According to HSE06 hybrid DFT, ZnGaAsS (R3m) has a calculated least direct gap of 1.92 eV.